Computed values

crystal; space group; system; theory; isotropic ¹³C hyperfine coupling a [MHz]; axial ¹³C hyperfine coupling b (A∥ = a + 2b) [MHz]; net spin on the atom (in its Voronoi cell) [electrons]
cubic carbon; Fd-3m; In substitutional (In_C), charge +1, spin 1, about C3v symmetry, nucleus: C with 3 C at 1.48 to 1.50 Å and 1 In at 1.93 Å, with the most spin, mean of 3 alike; DD-PBE0 on HSE06 geometries; 18.6; 20.1; 0.330